Computed values

According to r²SCAN+rVV10//rev-vdW-DF2, AlH(CH3) adsorbed on Al-terminated RuAl(100) (remark: the same calculation in rev-vdW-DF2 missed its lab check) has a formation energy (against Al(s) and CH4(g)) of 0.22 eV.